Simulation summary

| formula | space group | functional | E_onset (α = 10 μm⁻¹) [eV] | R at 589 nm [%] | n at 589 nm | absorption index k at 589 nm | n at 193 nm | absorption index k at 193 nm |
|---|---|---|---|---|---|---|---|---|
| BaSc4O7 | Pmmn | DFT (PBEsol) | 4.699 | 12.89 | 2.120 | 0.000 | 2.534 | 1.208 |